Simulation summary

| compound | space group | system | theory | remark | result |
|---|---|---|---|---|---|
| trigonal Se$_3$SnTeZr | P3m1 | at the lattice parameters of ZrTiSe$_3$Te | rVV10 | - | lowest zone-center optical phonon frequency (negative if imaginary) 24.70 cm⁻¹ |
| orthorhombic AlCuZn$_2$ | Pmmn | - | PET-OMAD-S (machine-learned potential) | doubtful: it relaxed to a cell whose proportions differ from the given one's by over 8% | bulk modulus B$_0$ 95 GPa |